Calculated properties

r2SCAN meta-GGA run on AlNi3 (space group Pm-3m), B at a vacancy trap on the Ni sublattice, B adjacent to 5 Ni (remark: run without spin, though r2SCAN would give the crystal moments; rough, from a coarse k-mesh) finished: relaxation volume ΔV_rel = 2.1 Å^3
ωB97M-V//ωB97X-D3(BJ) run on reaction Ta(O)H(g) → TaO(g) + H(g) (remark: not checked against measurements; a ground state's spin is unsure) finished: bond dissociation energy at 0 K = 2.45 eV
r²SCAN-D4/SMD//B3LYP-D4 with 12 explicit outer waters run on the aqueous equilibrium [MoO3(O2)]²⁻ + H2O2 ⇌ [MoO2(O2)2]²⁻ + H2O, ligand, in any protonation state: peroxide (remark: not checked against measurements, and ωB97M-V/SMD's mean absolute error on binding constants is 1.8 log units) finished: log_10 K (25 °C) = 5.8
r2SCAN meta-GGA run on wurtzite AlN with Mg on 16.7% of the cation sites and Si on 16.7% of the cation sites, (0001) film at +3% biaxial strain, one quasi-random Al32Mg8Si8N48 cell (remark: the same calculation in r2SCAN+rVV10 missed its lab check) finished: squared thickness-mode coupling factor k_t² = 14.8 %
harmonic transition-state theory on r²SCAN+rVV10//rev-vdW-DF2 run on SiCl4* dissociation to SiCl3* + Cl* at the (0001) surface of ruthenium (remark: the same calculation in rev-vdW-DF2 missed its lab check on barriers) finished: log10(k1/s⁻¹), forward step, T = 200 °C = 7.9, log10(k1/s⁻¹), forward step, T = 300 °C = 8.8, log10(k1/s⁻¹), forward step, T = 400 °C = 9.4, common logarithm of the rate constant of the back reaction in s⁻¹ per site, at 300 °C and unit coverages = -13.6, log10 γ at 300 °C, γ = reaction probability per gas-surface collision = -0.3
transition-state theory on optB88-vdW//r²SCAN+rVV10 run on methylated amorphous SiO2 with 2.8 Si-CH3/nm² and 1.4 OH/nm² (model of SiOCH), reaction O-H* + MoCl5 → O-MoCl4* + HCl at a full inhibitor layer of butylphosphonic acid (bound by BuPO3H2 + OH* → PC4H10O3* + H2O; 0.7 per nm²), 10 Pa gas pressure, 1.45 nm² cell (remark: not checked against measurements; one patch of a glass that a learned potential made; the slab may have a lower form; with estimated vibrations) finished: log10 of the rate constant from the adsorbed state in s⁻¹ at 400 °C = -8.3
RPBE at r²SCAN's lattice run on α-Al2O3, O-site N, charge state +2, C1 symmetry finished: d(N–O) at the defect = 1.502 Å
r2SCAN meta-GGA run on IrTiSi (space group Pnma), b is the shortest and c the longest lattice vector finished: cell parameter a = 6.258 Å, cell parameter along the b axis = 3.850 Å, unit cell dimension c = 7.200 Å
B2GP-PLYP-D3(BJ)//ωB97X-D3(BJ) run on gas-phase dissociation Sb(OMe)2 → Sb(OMe) + OCH3 (remark: not checked against measurements) finished: bond dissociation energy at 0 K = 2.88 eV
HSE06 (partly with r²SCAN force constants) + Boltzmann transport (3- and 4-phonon and isotope scattering) run on α-Ga2O3 (space group R-3c), averaged over directions (remark: not checked against measurements) finished: κL at 200 K = 25.0 W/mK, κL at 300 K = 14.7 W/mK, κL at 400 K = 10.5 W/mK, κL at 600 K = 6.88 W/mK; vs experiment: Ga2O3 (β, C2/m): thermal conductivity 0.2 W/(cm K)
B2GP-PLYP-D3(BJ)//ωB97X-D3(BJ) run on dissociative attachment process e + TaHCl2 → H + TaCl2⁻ in the gas phase (remark: not checked against measurements; a ground state's spin is unsure) finished: thermodynamic threshold energy at 0 K = 1.45 eV
harmonic transition-state theory on optB88-vdW//rev-vdW-DF2 run on dissociation of adsorbed NH3 into adsorbed NH2 and H on NH-precovered Ir(111) (7.8 NH per nm²), surface cell area 1.03 nm² (remark: the same calculation in rev-vdW-DF2 missed its lab check on clean surfaces' barriers) finished: log10(k1/s⁻¹), forward step, T = 200 °C = 0.9, log10(k1/s⁻¹), forward step, T = 300 °C = 2.9, log10(k1/s⁻¹), forward step, T = 400 °C = 4.4, common logarithm of the rate constant of the back reaction in s⁻¹ per site, at 300 °C and unit coverages = 4.8, log10 of the reactive sticking coefficient at 300 °C, neglecting site blocking by the layer = -8.1
rev-vdW-DF2 on r²SCAN+rVV10 geometries run on organosilicate glass (SiCOH) with one methyl group to three Si (modelled as Si30C10O55H30), reaction Si-O + HF → Si-F + H-O of one molecule with one Si-O bond, at one 1.62 Å bond picked as typical, with the attacked Si bonded to 4 O, and the leaving O to 2 Si at an angle of 132° to the bond (remark: not checked against measurements; the glass is a bond-switching model) finished: reactant complex energy with respect to the isolated molecule and the empty glass = -0.40 eV
PBEsol on rescaled r²SCAN geometries run on AlPt (space group P2_13), suspended 0.42 nm diameter [111]-oriented nanowire, 8 atoms per unit cell, composition Al4Pt4, T = 300 K, transport along the wire axis (remark: not checked against measurements; partly reconstructed from the ideal cut) finished: ballistic conductance Gb with EF shifted by -0.2 eV = 0.680 G₀, ballistic conductance Gb with EF shifted by -0.1 eV = 0.0428 G₀, ballistic conductance Gb with EF shifted by +0.1 eV = 0.0086 G₀, ballistic conductance Gb with EF shifted by +0.2 eV = 0.263 G₀
RPBE at r²SCAN's lattice run on 4H-SiC, C-site Cl neighboring C-site P, 4H polytype, charge -1, C1 symmetry, local vibrational mode: the 2nd highest of 2, in a phonon gap (remark: its lab check passed, but had no case like this) finished: harmonic frequency ω = 635 cm^-1
binary-encounter-Bethe (BEB) theory on Hartree-Fock orbitals with an ωB97M-V threshold run on gaseous MnOBr2, name: dibromooxomanganese (remark: not checked against measurements; its ionization threshold is unsure; Hartree-Fock's electronic state may differ from DFT's) finished: total ionisation cross section σ_ion for 12 eV electrons = 0.186 Å², total ionisation cross section σ_ion for 15 eV electrons = 1.90 Å², total ionisation cross section σ_ion for 20 eV electrons = 4.61 Å², total ionisation cross section σ_ion for 30 eV electrons = 8.09 Å², total ionisation cross section σ_ion for 50 eV electrons = 10.8 Å², total ionisation cross section σ_ion for 70 eV electrons = 11.3 Å²
r²SCAN on HSE06 geometries run on wurtzite AlN, Al monovacancy neighboring an interstitial H atom, charge +1, spin 3/2, about Cs symmetry, nucleus: Al with 4 N at 1.87 to 1.90 Å, 1.9 Å from the atom with the most spin, mean of 2 alike (remark: a state with opposed spins is lower; the ground state is unsure; the isotropic part lacks core polarization) finished: isotropic ²⁷Al HFCC = -9.04 MHz, ²⁷Al anisotropic hyperfine constant b (A∥ = a + 2b) = 0.38 MHz
rev-vdW-DF2 run on adsorbed CH3Cl on Ni–Si-terminated NiSi(010) (lattice constants ordered b < a < c) finished: zero-point energy change on adsorption (ΔZPE) = 0.02 eV, net adsorbate charge (Bader partitioning of the electron density) = 0.01 e, ΔWF on adsorption, 1.16 nm² per adsorbate = -0.66 eV, top harmonic vibrational frequency of the adsorbed species = 3090 cm^-1
LAK on r²SCAN geometries run on amorphous InGaZnO4 of low density (5.24 g/cm³), O atom (bonded to 3 In and 1 Zn at 2.10 to 2.33 Å), defect-free, quenched sample 3 (remark: such values missed their lab check; a learned potential made the glass) finished: ¹⁷O quadrupolar coupling constant C_Q = 3.86 MHz
r²SCAN-D4//ωB97X-D3(BJ) run on gaseous La(OH)2⁻, singlet, anion of: dihydroxolanthanum finished: S–T gap E_triplet − E_singlet (without ZPVE) = 0.20 eV
r²SCAN on HSE06 geometries run on diamond cubic Si (space group Fd-3m), interstitial Sc, charge 0, spin 3/2, about Td symmetry, nucleus: Si with 4 Si at 2.35 Å, 9.73 Å from the atom with the most spin, mean of 12 alike (remark: the ground state is unsure; sensitive to the k-mesh; the isotropic part lacks core polarization) finished: Fermi-contact hyperfine coupling a for silicon-29 = -3.48 MHz, anisotropic HF interaction constant b for ²⁹Si (defined by A∥ = a + 2b) = -0.06 MHz
HSE06 on r²SCAN+rVV10 geometries run on a 3-layer stack of MoSi2N4 in AbBcBbA BcCaCcB CbBaBbC stacking, sites lettered from the bottom, anions in capitals (remark: not checked against measurements) finished: calculated band gap Eg = 2.2 eV
r²SCAN+rVV10 run on As_Se point defect in suspended monolayer InSe (remark: not checked against measurements) finished: neutral formation energy referenced to solid As and solid Se = 1.90 eV
rev-vdW-DF2 run on hydroxylated monoclinic HfO2(-111), with 2.3 terminal OH and 2.3 bridging OH per nm², band of the bend of OH bonded to two Hf (the lower in wavenumber of 2 such; 2 modes per cell) at the reacting site before the step O-H* + WF6 → O-WF5* + HF, 1.3 nm² cell (remark: such values missed their lab check in r2SCAN+rVV10) finished: intensity-weighted centroid of the harmonic frequencies = 939 cm^-1